DFT results

| crystal | symmetry | system | functional | result |
|---|---|---|---|---|
| WMnFeAl | F-43m, no. 216 | - | PBEsol | density of states within about 0.2 eV of the Fermi level 0.251 states/eV per atom; mean Fermi velocity 2.189 10⁵ m/s; shear modulus (Hill average) 150.8 GPa; Young's modulus (Hill average) 380.1 GPa; elastic constant C11 461.9 GPa; elastic constant C12 166.1 GPa |
| Sc4ZrRu5 | P4/mmm | - | LDA | density of states within about 0.2 eV of the Fermi level 0.825 states/eV per atom |
| AgIn5 | Cmmm, no. 65 | - | HSE06 | density of states within about 0.2 eV of the Fermi level 0.374 states/eV per atom |
| (11-20)-oriented La2IrAg surface | R-3m, no. 166 | 4.2 Å thin film | HISS | density of states within about 0.2 eV of the Fermi level 0.504 states/eV per atom |
| (101)-oriented FeRh3Al2 surface | P4/mmm, no. 123 | 5.6 Å thin film | N12 | density of states within about 0.2 eV of the Fermi level 0.682 states/eV per atom; spin polarisation near the Fermi level -36.35 %; largest spin moment on one atom 3.036 μB |
| (110)-oriented YAg8 surface | I4/mmm, no. 139 | 18.6 Å thin film | r2SCAN+D3(BJ) | density of states within about 0.2 eV of the Fermi level 0.437 states/eV per atom |
| (001)-oriented Ca3FeN3 surface | Cmcm, no. 63 | 5.0 Å thin film | r²SCAN | density of states within about 0.2 eV of the Fermi level 0.193 states/eV per atom; spin polarisation near the Fermi level 100 %; largest spin moment on one atom 2.134 μB |
| (110)-oriented IrRhAl2 surface | Fm-3m, no. 225 | 10.5 Å thin film | r2SCAN+SOC | density of states within about 0.2 eV of the Fermi level 0.384 states/eV per atom |